Calculated properties

| Formula | Symmetry | Functional | Zn NQCC (absolute value) [MHz] | Highest pure quadrupole resonance frequency of zinc [MHz] | Vzz at the As nucleus [×10²¹ V/m²] | Arsenic electric field gradient (EFG) asymmetry parameter | As NQCC (absolute value) [MHz] | Highest pure quadrupole resonance frequency of arsenic [MHz] |
|---|---|---|---|---|---|---|---|---|
| As1 F1 Sr1 Zn1 | P4/nmm, tetragonal | r²SCAN | 2.51 | 0.754 | -0.52 | 0.00 | 3.88 | 1.94 |